Computed values

r2SCAN shifted to the HSE06 gap run on dolomite-type SrSn(BO3)2 in R-3 finished: refractive index at long wavelengths = 1.70, electronic permittivity = 2.90, refractive index at 589 nm = 1.72, birefringence at long wavelengths = 0.068, birefringence at 589 nm = 0.072, Abbe number = 61
r2SCAN shifted to the HSE06 gap run on Ba12SrCa3Ru8O36 in P-3m1 finished: refractive index at long wavelengths = 2.23, electronic permittivity = 4.97, refractive index at 589 nm = 2.38, birefringence at long wavelengths = 0.122, birefringence at 589 nm = 0.224, onset of direct absorption at 1 per μm = 2.78 eV
r2SCAN+rVV10 shifted to the HSE06 gap run on Tl2(OH)Br in P2_1/m, monoclinic finished: refractive index at long wavelengths = 2.34, electronic permittivity = 5.50, refractive index at 589 nm = 2.53, birefringence at long wavelengths = 0.101, birefringence at 589 nm = 0.142, onset of direct absorption at 1 per μm = 2.73 eV
r2SCAN+rVV10 shifted to the HSE06 gap run on PbAc2Br2 in R-3m, rhombohedral finished: refractive index at long wavelengths = 3.21, electronic permittivity = 10.3, refractive index at 589 nm = 2.79, birefringence at long wavelengths = 0.660, birefringence at 589 nm = 0.924, onset of direct absorption at 1 per μm = 0.92 eV